Simulation summary

Ti4FeNi [Cmmm], (100) surface, 8.4 Å film
functional: PET-OMat-S (machine-learned potential)
surface energy: 1.77 J/m^2

CoAl5 [I4/mcm], neutral Al-on-Co antisite, 24-atom cell
functional: DFT-r2SCAN
average outward relaxation of the first-neighbor shell around the defect: 0.128 Å
largest displacement magnitude among host-lattice atoms: 0.135 Å

Ba2MgCu2 [P4/mbm], neutral vacancy on the copper sublattice (V_Cu), 40 atoms per supercell, pure elements as reference
functional: DFT-PBEsol
remark: doubtful: the cells may differ in a second way, such as a distortion that only some of them made, so their differences needn't come from the stated change
formation energy: -0.18 eV

Sc3SnO [Pm-3m], hydrogen dopant on an oxygen site (H_O), 1 out of 8
functional: DFT-r2SCAN
unit cell dimension a: 4.438 Å
⟨d⟩ from the doped site to its 6 NNs: 2.205 Å
change in average atomic volume: 0.267 %

Cu2CdSiS4 [Pmn21], bismuth dopant on a sulfur site (Bi_S) (site 1 of 3), 1 out of 16
functional: N12-SX
computed energy separation between the highest filled and lowest empty states: 0.808 eV
net μ_spin per cell: 0.997 μB
maximum site-projected spin moment: 0.293 μB

Ta5Ru3 (110) [P4/mmm], 9.0 Å slab
functional: HISS
computed E_gap: 0.00 eV

HfTi2Si2 [P4/mbm], neutral Ti vacancy, 30-atom cell, from the pure elements
functional: DFT-PBEsol
formation energy: 3.78 eV

Cu2Sn3 (0001) [P63/mmc], 6.3 Å slab
functional: DFT-HSE06
remark: doubtful: it includes the strain energy of another functional's geometry
surface energy: 0.75 J/m^2

Hf2Ti2Se7Te, neutral vacancy on the selenium sublattice (V_Se) (site 7 of 7) in a sheet, 36 atoms per supercell
functional: vdW-DF3-opt2
D(E) averaged from about 0.4 eV below to about 0.4 eV above E_F: 0.432 states/eV per atom

PdNi3Ga3Al [R3], neutral Ga-on-Pd antisite, 32-atom cell, from the pure elements
functional: DFT-r2SCAN
formation energy: 1.45 eV

YNb2Ru3 [P4/mmm], neutral interstitial niobium (Nb_i), 24 atoms per supercell
functional: MS-B86bl
D(E) averaged from about 0.4 eV below to about 0.4 eV above E_F: 0.754 states/eV per atom

ZrPt2S6 [C2/m], sheet, 1 layer
functional: r2SCAN+D3(BJ)
E_f: -0.84 eV per atom

Hf3Zr3FeBi2 [P-62m], tantalum dopant on a zirconium site (Ta_Zr), Ta doping level: 11.1%
functional: DFT-PBEsol
D(E) averaged from about 0.4 eV below to about 0.4 eV above E_F: 0.816 states/eV per atom

Mg2Ga [P31c], silicon dopant on a gallium site (Si_Ga) (9-fold site), 1 out of 18
functional: mBEEF
remark: doubtful: it includes the strain energy of another functional's geometry
substitutional energy: 0.45 eV

Ga2Al2PSb2As [Pmm2]
functional: DFT-HSE06
directional harmonic mean hole mass ⟨1/m_h*⟩⁻¹: 0.185 mₑ
Ga2Al2PAs3–Ga2Al2PSb3 mixing energy (Pmm2 endmembers as reference): 28.66 meV/atom

GaAl2N3 (100) [I-4m2], 7.8 Å slab
functional: DFT-HSE06
electron affinity χ: 2.95 eV